Calculated properties

TiNbO$_{4}$, (100) film, film thickness ca. 10 Å, Miller indices {110} referred to the underlying tetragonal lattice by DFT-PBE => cell length a 2.985 Å, cell parameter along the b axis 6.826 Å, mean nearest-neighbour distance 1.932 Å, height difference Δz between the highest and lowest atoms 9.184 Å
Ni$_{2}$InSb in Pmn2$_{1}$ by DFT-PBE => cell length a 3.816 Å, cell parameter along the b axis 6.154 Å, lattice parameter c 5.796 Å, mass density 8.635 g/cm^3, mean nearest-neighbour distance 2.577 Å, shortest interatomic distance d$_{min}$ 2.515 Å
CaLaCu$_{4}$Ge$_{4}$ in C2/m by DFT-PBE => cell length a 11.10 Å, cell parameter along the b axis 4.204 Å, lattice parameter c 8.383 Å
VCoNiSi3 in R3m by DFT-PBEsol => cell length a 3.779 Å, lattice parameter c 18.75 Å
RuNiAl$_{2}$ in Fm-3m, Au at the Ni position, site fraction 1/8 by DFT-PBE => cell length a 5.934 Å, average distance from the impurity site to the 8 nearest atoms 2.656 Å, ΔV$_{atom}$/V$_{atom}$ 1.841 %
LaRuSi in P4/nmm, As at the Si position, site fraction 1/8 by DFT-PBE => cell length a 4.250 Å, lattice parameter c 7.191 Å, average distance from the impurity site to the 4 nearest atoms 2.520 Å, ΔV$_{atom}$/V$_{atom}$ 0.093 %
W$_{2}$MoSi$_{6}$ in C222 by DFT-PBEsol => cell length a 4.579 Å, cell parameter along the b axis 7.941 Å, lattice parameter c 6.597 Å
InAl2Sb3 in P3m1 by DFT-PBE => cell length a 4.486 Å, lattice parameter c 11.00 Å, mass density 4.628 g/cm^3, mean nearest-neighbour distance 2.714 Å, shortest interatomic distance d$_{min}$ 2.681 Å
CoCu$_{2}$ in Fm-3m by DFT-PBE => cell length a 5.531 Å, mass density 7.301 g/cm^3, mean nearest-neighbour distance 2.395 Å, average distance from Cu to its 4 nearest neighbors 2.395 Å
cubic Laves phase HfZn$_{2}$, Zr at the Hf position, site fraction 1/8 by DFT-PBEsol => cell length a 7.242 Å, average distance from the impurity site to the 16 nearest atoms 3.040 Å, ΔV$_{atom}$/V$_{atom}$ 0.288 %
SnGeBi$_{4}$Te$_{8}$ in P-1, P at the Te position (site 2 of 4), site fraction 1/16 by r²SCAN+rVV10 => cell length a 4.316 Å, cell parameter along the b axis 7.527 Å, lattice parameter c 14.19 Å, average distance from the impurity site to the 3 nearest atoms 2.725 Å, ΔV$_{atom}$/V$_{atom}$ -2.842 %
ZnHgSeTe in R3m by DFT-PBE => cell length a 4.377 Å, lattice parameter c 21.74 Å, mass density 6.525 g/cm^3, mean nearest-neighbour distance 2.645 Å, shortest interatomic distance d$_{min}$ 2.615 Å